compound	case	method	remark	¹⁷O quadrupole coupling C_Q (eQV_zz/h) [MHz]
gallium zinc oxide (amorphous, 5 Ga per 1 Zn)	O atom (bonded to 2 Ga and 1 Zn; 2.28 Å from the defect) at an O vacancy with one H 2.0 Å away (charge -1; as H on metal; the missing O was bonded to 3 Ga; the metals nearest to the vacant site are Ga at 1.2 Å, Ga at 1.5 Å, Ga at 2.9 Å, Ga at 3.3 Å and Ga at 3.5 Å)	HSE06 on r2SCAN geometries	such values missed their lab check; a learned potential made the glass; metals trap two of the electrons; includes a lasting rearrangement of the glass; the sign means little, as η is near 1	-6.12
indium gallium oxide (amorphous, 3 In per 1 Ga)	O atom (bonded to 3 In and 1 Ga at 1.92 to 2.49 Å), defect-free, melt-quenched sample 8	r2SCAN with semicore states	such values missed their lab check; a learned potential made the glass	2.69
non-crystalline In–Ga–Zn oxide with [In]:[Ga]:[Zn] = 2:3:1	O atom (bonded to 1 In and 2 Ga at 1.87 to 2.14 Å), defect-free, melt-quenched sample 8	LAK on r2SCAN geometries	such values missed their lab check; a learned potential made the glass	5.16